Calculated properties

Sn solute at the Ir Σ5(310)[001] STGB (fcc) (sitting substitutionally on Ir positions, solute excess counted as 1.07 solute atoms per nm²) was studied in r²SCAN + Landauer transport (remark: this method missed its lab check on pure metals' clean boundaries; may not be converged), where its excess specific resistance relative to the clean boundary equals 0.011 fΩ m², its RA product equals 0.800 fΩ m², its R̄ equals 62.1 % and its Landauer conductance per unit cross-sectional area equals 0.7756 ×10¹⁵ S/m². the bcc-W Σ17(530)[001] STGB (solute: Cl) (sitting substitutionally on W positions, solute excess counted as 1.14 solute atoms per nm²) was studied in LAK + Landauer transport (remark: the same calculation in r2SCAN missed its lab check on pure metals' clean boundaries; may not be converged), where its excess specific resistance relative to the clean boundary equals -0.050 fΩ m², its RA product equals 1.72 fΩ m², its R̄ equals 55.9 % and its Landauer conductance per unit cross-sectional area equals 0.3242 ×10¹⁵ S/m². substitutional Al on Si sites at the (101) twin boundary in C54 TiSi$_{2}$ (2.49 at./nm² of solute, a < b < c) was studied in r²SCAN + Landauer transport (remark: this method missed its lab check on pure metals' clean boundaries; may not be converged), where its excess specific resistance relative to the clean boundary equals 0 fΩ m², its RA product equals 0.982 fΩ m², its R̄ equals 38.7 % and its Landauer conductance per unit cross-sectional area equals 0.3944 ×10¹⁵ S/m². Within LAK + Landauer transport, P impurity at the Σ19 (331)/[1$\bar{1}$0] symmetric tilt boundary of fcc Cu (sitting substitutionally on Cu positions, solute excess counted as 0.9 solute atoms per nm²) (remark: the same calculation in r2SCAN missed its lab check on pure metals' clean boundaries; may not be converged) is found to have an excess specific resistance relative to the clean boundary of 0.047 fΩ m², a RA product of 0.311 fΩ m², a R̄ of 26.4 % and a Landauer conductance per unit cross-sectional area of 0.8483 ×10¹⁵ S/m². Co on the Sc site at the Σ5 (310)[001] symmetric tilt grain boundary of L1_2 Al$_{3}$Sc (with 1.89 solute atoms per square nanometre) was studied in PBEsol + Landauer transport (remark: the same calculation in r2SCAN missed its lab check on pure metals' clean boundaries; may not be converged), where its excess specific resistance relative to the clean boundary equals 0.32 fΩ m², its RA product equals 2.08 fΩ m², its R̄ equals 54.7 % and its Landauer conductance per unit cross-sectional area equals 0.2633 ×10¹⁵ S/m². the fcc Rh Σ3(112)[1$\bar{1}$0] symmetric tilt GB with Mo solute (sitting substitutionally on Rh positions, solute excess counted as 2.83 solute atoms per nm²) was studied in LAK + Landauer transport (remark: the same calculation in r2SCAN missed its lab check on pure metals' clean boundaries; the solute hardly binds there; the solute's site lies off the boundary plane; may not be converged), where its excess specific resistance relative to the clean boundary equals 0.081 fΩ m², its RA product equals 0.429 fΩ m², its R̄ equals 50.0 % and its Landauer conductance per unit cross-sectional area equals 1.165 ×10¹⁵ S/m². Mg at the fcc Al Σ13(510)[001] STGB (sitting substitutionally on Al positions, solute excess counted as 2.46 solute atoms per nm²) was studied in r²SCAN + Landauer transport (remark: this method missed its lab check on pure metals' clean boundaries; may not be converged), where its excess specific resistance relative to the clean boundary equals 0.024 fΩ m², its RA product equals 0.323 fΩ m², its R̄ equals 32.0 % and its Landauer conductance per unit cross-sectional area equals 0.9913 ×10¹⁵ S/m². Ti substituting for Al at the Σ9 (221)[1-10] symmetric tilt grain boundary in CsCl-type NiAl (1.35 solute atoms per nm²) was studied in r²SCAN + Landauer transport (remark: this method missed its lab check on pure metals' clean boundaries; a lower structure may exist; may not be converged), where its excess specific resistance relative to the clean boundary equals 0.030 fΩ m², its RA product equals 1.15 fΩ m², its R̄ equals 54.8 % and its Landauer conductance per unit cross-sectional area equals 0.4788 ×10¹⁵ S/m².